First-principles data

Formula  Symmetry  Case  Theory  Remark  Result
clean TiN(100)  -  reaction RuO4 → RuO3* + O* at a full inhibitor layer of butylamine (bound by BuNH2 → C4H10N* + ½ H2; 5.6 per nm²), 1.78 nm² cell, gas at 10 Pa  transition-state theory on optB88-vdW//r2SCAN+rVV10  not checked against measurements; an unconfirmed saddle; other bonds change too; the inhibitors move aside, over an unknown barrier; with estimated vibrations  common logarithm of the net per-site reaction rate in s⁻¹ at 150 °C, competition from other reactions ignored 4.3; common logarithm of the net per-site reaction rate in s⁻¹ at 250 °C, competition from other reactions ignored 4.3; common logarithm of the net per-site reaction rate in s⁻¹ at 350 °C, competition from other reactions ignored 4.2
0.5 ML O(3-fold hollow)/Mo(110)-(2×1)  -  Si atom (in SiH2; bonded to 2 H, and to 2 O of the surface) of reacted SiH2I2 (split into SiH2 (on O) and 2 × I (on Mo)), coverage 0.89 per nm²  r2SCAN+rVV10  other products may be lower  shortest Si–H bond length 1.47 Å; maximum bond distance r_max(Si–H) 1.48 Å; Si–O bond length to the surface 1.67 Å; z − z(top heavy atom of the adsorbate-free surface) 1.4 Å
gaseous HNMe2  -  name: dimethylamine  r2SCAN-D4//ωB97X-D3(BJ)  this method's mean absolute error is over its lab check's limit  IP_vert 8.68 eV
amorphous SiO2 with 4.1 OH per nm²  -  RuO4 adsorbed on a full inhibitor layer of acetic acid (bound by AcOH + OH* → C2H3O2* + H2O; 3.4 per nm²), 1.45 nm² cell  transition-state theory on HSE06-D3(BJ)//r2SCAN+rVV10  not checked against measurements; one patch of a glass that a learned potential made; the slab has a lower form; with estimated vibrations  Arrhenius activation energy for molecular desorption (250 °C) 0.47 eV; log10(k_des/s⁻¹) for molecular desorption at 150 °C 9.8; log10(k_des/s⁻¹) for molecular desorption at 250 °C 10.9; log10(k_des/s⁻¹) for molecular desorption at 350 °C 11.6
the aqueous cleavage of the Si-O bond of Si(CH3)2(OH)-OSi(OH)3 (a cluster model of a low-k organosilicate) by water (helped by H3PO4)  -  3 further explicit waters, etchant at 1 mol/L, associative path  LC-ωPBE-D3(BJ)/SMD//B3LYP-D4  this method missed its lab check; in ωB97M-V/SMD it lies below a neighboring minimum, so is no barrier from that side  G(TS1) − G(separated reactants) for Si–O bond formation with H transfer at 25 °C 99.1 kJ/mol; G(TS2) − G(separated reactants) for Si–O bond breaking with H transfer at 25 °C 104.6 kJ/mol
amorphous In-Ga-Zn-O (In:Ga:Zn = 4:2:3)  -  Zn atom (bonded to 5 O; 3.91 Å from the defect) at an O vacancy (charge 0; the missing O was bonded to 1 In, 1 Ga and 2 Zn; nearest metals Ga at 1.7 Å, Zn at 1.9 Å, Zn at 2.0 Å, In at 2.9 Å and Ga at 3.2 Å)  LAK on r2SCAN geometries  such values missed their lab check; a learned potential made the glass  ⁶⁷Zn quadrupole coupling constant (C_Q) 7.4 MHz
neutral B atom interacting with a neutral Cr atom in vacuum  -  lowest electronic state found, head-on collision, by centre-of-mass energy  scalar-relativistic ωB97M-V  not checked against measurements  internuclear separation at closest approach for E = 1 eV 1.427 Å; internuclear separation at closest approach for E = 3 eV 1.292 Å; internuclear separation at closest approach for E = 10 eV 1.098 Å; internuclear separation at closest approach for E = 30 eV 0.899 Å; internuclear separation at closest approach for E = 100 eV 0.688 Å; internuclear separation at closest approach for E = 300 eV 0.4977 Å
alpha-Al2O3  -  Fe-for-Al substitution (Fe_Al), charge 0, spin 5/2, about C3 symmetry, nucleus: Fe with 6 O at 1.92 to 2.07 Å, part of the defect and with the most spin  PBEsol on HSE06 geometries  transition-metal guests' couplings missed their lab check; the orbital term is left out, and may be large  isotropic component of the ⁵⁷Fe A tensor -16.2 MHz; ⁵⁷Fe dipolar hyperfine parameter A_dip (A∥ = A_iso + 2A_dip) -0.12 MHz
H-covered Si(001)-(2×1) with rebonded SB step edges, apart from the reacting sites  -  reaction SiH2Cl2(g) → SiH2Cl* + Cl* (dissociative adsorption) at the two atoms of the upper terrace's last dimer (bare Si and bare Si), 4.73 nm² cell  HSE06-D3(BJ)//r2SCAN+rVV10 with a CCSD(T) cluster correction  r2SCAN+rVV10 missed its lab check on barriers  activation barrier from the adsorbed state 0.24 eV; transition-state energy relative to the separated reactants -0.07 eV; energy barrier of the reverse step 2.17 eV; overall energy barrier (largest rise from any state to a later one) 0.24 eV
(001)Si/Si4O5N2 structure  -  Si atom (bonded to 2 N at 1.63 to 1.76 Å and 2 O at 1.67 to 1.68 Å; 1.6 Å from the defect's centre; 2.8 Å into the amorphous Si4O5N2 from the interface) at an N dangling bond (backed by two Si) (charge -1; 3.8 Å into the amorphous Si4O5N2 from the interface) in a stack  PBEsol ΔSCF on HSE06 geometries  atoms' shifts narrowly missed their lab check; one small model of the interface; the frozen core made Si's shifts 12% too large in test molecules  ΔBE (Si 2p, same atom, with defect minus without) -1.54 eV; initial-state component of the Si 2p CLS vs. the same atom in the defect-free cell -1.46 eV; core-hole screening contribution to the Si 2p shift with respect to the same atom in the absence of the defect -0.08 eV
the reaction CH3NH2* → CH3NH* + H* on Ni/Si-terminated NiSi(111)  -  -  optB88-vdW//rev-vdW-DF2  not checked against measurements  ΔE_rxn (species adsorbed separately) -0.45 eV
a-InGaZnO4  -  11 O atoms (those within 4 Å of the defect) at interstitial H (charge -1; as H on metal; nearest metals Ga at 1.6 Å, Zn at 1.7 Å, In at 2.9 Å, Zn at 3.0 Å and Zn at 3.5 Å)  DFT-r2SCAN  not checked against measurements; a learned potential made the glass; usually not the lowest form at this charge; includes a lasting rearrangement of the glass; without the cell's charged background, about 0.2 eV higher per unit of positive charge  average initial-state O 1s BE shift vs. the same atoms in the defect-free cell -0.04 eV
second intermediate in the aqueous cleavage of the Si-N bond of Si(OH)3-NH2 (a cluster model of silicon nitride) by water  -  4 further explicit waters, in pure water, associative path; at this point: adduct  ωB97M-V/SMD//B3LYP-D4  -  Wiberg bond index of the Si–N bond to the leaving group 0.40; IAO atomic charge at the Si centre 1.86 e; leaving N atom charge (IAO) -0.76 e
PdCa3  Pnma, #62  r2SCAN structure, axes c < a < b  HSE06 + Boltzmann transport with a constant mean free path  the same calculation in r2SCAN missed its lab check; the mean Hall coefficient's sign depends on the scattering that is assumed  initial slope dρ_H/dB of the ordinary Hall resistivity for B ∥ a at 295 K (negative if electron-like) -0.812 ×10⁻¹⁰ m³/C; low-field Hall coefficient R0 for H ∥ b at T = 295 K 1.61 ×10⁻¹⁰ m³/C; low-field ordinary RH (295 K, H ∥ c) 3.69 ×10⁻¹⁰ m³/C; ordinary RH at 295 K (low-field limit, directional average, negative if electron-like) 1.50 ×10⁻¹⁰ m³/C
a shorted capacitor of tetragonal (P4mm) BaTiO3 (001) between Co-ended CoAl(001) electrodes  -  17 cation planes thick, ending in BaO, CsCl-type CoAl strained to fit the film, abrupt single-domain model, planes counted from the interface that the polarization points away from  r2SCAN+rVV10  not checked against measurements  out-of-plane polar cation–anion displacement in cation layer 7 0.09 Å; out-of-plane polar cation–anion displacement in cation layer 8 0.10 Å; out-of-plane polar cation–anion displacement in cation layer 9 0.08 Å; out-of-plane polar cation–anion displacement in cation layer 10 0.10 Å; out-of-plane polar cation–anion displacement in cation layer 11 0.08 Å; out-of-plane polar cation–anion displacement in cation layer 12 0.10 Å
surface reaction CH3C(ads) → CH2C(ads) + H(ads) on C49-TiSi2(021) with Si termination (lattice parameters a < c < b)  -  -  harmonic transition-state theory on rev-vdW-DF2  this method missed its lab check on barriers  base-10 logarithm of the forward reaction rate constant in s⁻¹ at 200 °C 2.1; base-10 logarithm of the forward reaction rate constant in s⁻¹ at 300 °C 3.8; base-10 logarithm of the forward reaction rate constant in s⁻¹ at 400 °C 5.0; 300 °C reverse rate constant per site at unit coverages, log10(k/s⁻¹) 6.7
clean TiO2-terminated (001) surface of tetragonal SrTiO3  -  etch step *OH + *OH → *O + H2O(g) (H2O forming from OH and a neighbouring OH; once the site has reacted with 2 HF), 1.21 nm² cell  r2SCAN+rVV10  -  r(O-H) at the TS, bond formed 1.09 Å; interatomic O-H distance in the activated complex (bond cleaved by the reaction) 1.41 Å; O-Sr distance at the transition state, a bond that the reaction breaks, shorter of two 2.92 Å; r‡(O-Sr), longer of two cleaved bonds 3.28 Å; O-Ti distance at the transition state, a bond that the reaction breaks, shorter of two 2.23 Å; r‡(O-Ti), longer of two cleaved bonds 2.36 Å
the Ru vacancy on hcp Ru(10-12)  -  ideal cut, lowest-energy termination  DFT-PBEsol  not checked against measurements  E_form vs. bulk 0.87 eV
O_1 on monolayer WSe2  -  -  rev-vdW-DF2  the same calculation in r2SCAN+rVV10 missed its lab check on barriers; the saddle lies beneath the surface  activation energy for adatom hopping along the easiest direction 2.169 eV
gaseous InHMe  -  name: hydrido(methyl)indium  ωB97M-V//ωB97X-D3(BJ)  not checked against measurements  IP_vert 7.18 eV; adiabatic ionization energy 6.21 eV; vertical EA 0.81 eV; adiabatic electron affinity 1.26 eV; anion vertical electron detachment energy (VEDE) 1.54 eV
interstitial H in amorphous In-Ga-Zn-O with an In:Ga:Zn atomic ratio of 3:1:2  -  168-atom sample no. 3, Fermi level at the conduction band minimum, against ½H2  HSE06 (relaxed in HSE06)  a learned potential made the glass; the activation energy is too high, to judge by measurements; corrected for the glass's own relaxation  formation plus migration energy for long-range diffusion, from the lowest-energy site, charge state +1 0.16 eV
porous carbon-doped oxide (SiCOH) with a methyl-to-silicon ratio of 2:3 (Si27C18O45H54 supercell)  -  reaction Si-O + H2 → Si-H + H-O of one molecule with one Si-O bond, at one 1.61 Å bond picked as typical, with the attacked Si bonded to 4 O, and the leaving O to 2 Si at an angle of 143° to the bond  PBE0-D3(BJ) on r2SCAN+rVV10 geometries  the glass is a bond-switching model  computed band gap Eg at Γ of the pristine host (no molecule present) 7.70 eV; computed Γ-point electronic gap of the cell in the initial state (molecule in place, not yet reacted) 7.72 eV; computed transition-state band gap at Γ 6.67 eV; computed cell bandgap at the Γ point after the reaction 7.61 eV
AlN  -  Pt-for-Al substitution (Pt_Al), in its lowest form at each charge  DFT-HSE06  not checked against measurements  lowest eigenvalue of the elastic dipole tensor in charge state -1, with the Fermi level at the VBM (positive for lattice expansion) 5.2 eV; median eigenvalue of Pij for q = -1 and EF = Ev (positive = lattice expansion) 12.9 eV; largest elastic dipole eigenvalue at charge -1, Fermi energy at the valence-band maximum (positive if the lattice expands) 18.1 eV
a-InGaO (In:Ga = 1:2)  -  O atom (bonded to 1 In and 2 Ga; 3.87 Å from the defect) at an O vacancy (charge +2; the missing O was bonded to 1 In and 2 Ga; nearest metals In at 1.9 Å, Ga at 2.0 Å, Ga at 2.1 Å, In at 3.3 Å and In at 3.4 Å)  DFT-r2SCAN  not checked against measurements; a learned potential made the glass; includes a lasting rearrangement of the glass; without the cell's charged background, about 0.2 eV higher per unit of positive charge; with the core hole its sign may differ  initial-state oxygen 1s core-electron binding energy minus its mean value in the film without defects 0.47 eV; initial-state O 1s core-level binding energy shift relative to the same atom in the defect-free structure 0.05 eV
hydroxylated monoclinic ZrO2(-111), with 4.5 bridging OH per nm²  -  reaction O-H* + Mo(NtBu)2(NMe2)2 → O-Mo(NtBu)2(NMe2)* + HNMe2 (Mo(NtBu)2(NMe2)2 = bis(tert-butylimido)bis(dimethylamido)molybdenum), 1.33 nm² cell  ωB97M-V//r2SCAN+rVV10  r2SCAN+rVV10 missed its lab check on barriers; a lower path may exist; includes a rearrangement of the surface  Ea from the adsorbed state 0.92 eV
Nb  Im-3m, #229  interstitial Co (Co_i) diffusion  DFT-r2SCAN  -  net Bader charge of the Co atom in the transition state -1.27 e; Co magnetic moment at the saddle point 0.0 μB; saddle-point relaxation volume 16.8 Å3; d_min(Co-Nb) at the TS 2.20 Å
gas-phase dissociation W(NMe2) → W + NMe2  -  -  CCSD(T)//ωB97X-D3(BJ)  not checked against measurements; includes a large, rough spin-orbit shift; a ground state's spin is unsure  ΔE_diss(0 K) 3.57 eV
atomic oxygen on Ni-terminated delta-Ni2Si(100) (axes b < a < c)  -  1.05 nm² cell  RPBE//rev-vdW-DF2  not checked against measurements  average formation energy per adsorbate with respect to O2 gas, 1.0 adsorbates/nm² -2.31 eV; average formation energy per adsorbate with respect to O2 gas, 3.8 adsorbates/nm² -2.27 eV; average formation energy per adsorbate with respect to O2 gas, 5.7 adsorbates/nm² -2.16 eV
trisilylamine adsorbed on bare CoSi2(111), ending in a Si-Co-Si trilayer  -  coverage 0.91 per nm², reacted: split into Si3NH7 (on Co and Si), H (on Co) and H (on Co and Si), 2 Si-H bonds opened  r2SCAN+rVV10  not checked against measurements; other products may be lower  reactive adsorption energy E_ads vs. gas-phase adsorbate (more negative = stronger binding) -3.82 eV
amorphous In-Ga-Zn-O (In:Ga:Zn = 2:1:1)  -  O atom (bonded to 2 In and 1 Ga; 3.15 Å from the defect) at an O vacancy holding one H (charge -1; as H on metal; the missing O was bonded to 3 In and 1 Zn; nearest metals Zn at 1.9 Å, In at 2.2 Å, In at 2.2 Å, In at 2.8 Å and Zn at 3.5 Å)  HSE06 on r2SCAN geometries  such values missed their lab check; a learned potential made the glass; it may ionize in a larger cell; metals trap two of the electrons, and in HSE06 such forms are almost never as stable as charge +1  ¹⁷O quadrupolar coupling constant C_Q 5.28 MHz
the gas-phase dissociative electron attachment e⁻ + SnCl4(NCMe) → SnCl4⁻ + MeCN  -  NCMe: acetonitrile  B2GP-PLYP-D3(BJ)//ωB97X-D3(BJ)  not checked against measurements  thermochemical threshold at 0 K -2.14 eV
one niobium atom on an unsupported 1T-phase HfSe2 monolayer with one selenium vacancy on the upper side  -  where it lands from above  r2SCAN+rVV10  this method missed its lab check  Δz from the sheet mid-plane (positive upward) 2.14 Å